First-principles data

crystal	method	remark	result
dissociation of adsorbed cyclo[C(C(CH₃)₂)CHCHC(CH₃)(O)CHCH] into cyclo[C(C(CH₂)(CH₃))CHCHC(CH₃)(O)CHCH]* and H* on Ru(101̄1)	harmonic transition-state theory on r2SCAN+rVV10//rev-vdW-DF2	the same calculation in rev-vdW-DF2 missed its lab check on barriers	log10 k_fwd (s⁻¹) at 200 °C 9.9; log10 k_fwd (s⁻¹) at 300 °C 10.4; log10 k_fwd (s⁻¹) at 400 °C 10.8; log10 of the site-normalized backward rate constant in s⁻¹ at unit coverages, 300 °C 4.5
Mo(321) surface reaction step Al(CH₃)₃Cl(s) + MoOCl₃(s) → Al(CH₃)₂Cl(s) + MoO(CH₃)Cl₃(s), with (s) denoting an adsorbed surface species	harmonic transition-state theory on RPBE//rev-vdW-DF2	only an estimate, as no saddle converged; further bonds break past the saddle	base-10 logarithm of the per-site forward rate constant in s⁻¹ at 200 °C and unit coverages 5.2; base-10 logarithm of the per-site forward rate constant in s⁻¹ at 300 °C and unit coverages 6.6; base-10 logarithm of the per-site forward rate constant in s⁻¹ at 400 °C and unit coverages 7.6; log10 of the site-normalized backward rate constant in s⁻¹ at unit coverages, 300 °C 5.2